Computed values

crystal & case & theory & remark & result \\
\hline
H2O adsorbed on Si(111), with one H on each top Si atom & coverage 0.87 per nm², intact & r²SCAN+rVV10 & not checked against measurements & adsorption energy (negative if bound) -0.11 eV \\
BuPO3H2 adsorbed on amorphous Al2O3 with 7.2 OH per nm² & molecular adsorption, coverage 0.45 nm⁻² & HSE06-D3//r²SCAN+rVV10 & not checked against measurements; one small patch, and a learned potential made the glass; the surface is metastable, as it has a lower form & adsorption energy (negative if bound) -2.59 eV \\
NF₃ on dehydrated amorphous SiO₂ with strained, exposed Si and 1.4 free OH/nm² & molecular adsorption, coverage 0.69 nm⁻² & r²SCAN+rVV10 & this method missed its lab check; one small patch, and a learned potential made the glass; the surface is metastable, as it has a lower form; at best metastable, as a reacted form is lower in r2SCAN+rVV10 & adsorption energy (negative if bound) -0.36 eV \\
[Al(N(CH₃)₂)2F] adsorbed on the RhAl(110) slab with both Al and Rh in its terminating layer & - & r²SCAN+rVV10//rev-vdW-DF2 & the same calculation in rev-vdW-DF2 missed its lab check & adsorption energy (negative if bound) -2.96 eV; formation energy (against Al(s), CH4(g), NH3(g), HF(g) and H2(g)) -0.52 eV \\